| crystal | space group | functional | volume [Å³ per atom] |
|---|---|---|---|
| Ac3SbSe3 | R3c | r2SCAN+rVV10 | 31.0 |
| CsRbS | P-62m | r2SCAN+rVV10 | 36.2 |